First-principles data

We ran rev-vdW-DF2 on adsorbed TiBr2 on N/Ti-terminated TiN(100) and found that its nearest surface N distance from adsorbate Ti is 1.89 Å, its d_min(Ti_ads-Ti_surf) is 2.97 Å, its nearest surface Ti distance from adsorbate Br is 2.81 Å and its titanium–bromine bond length in the adsorbate is 2.44 Å.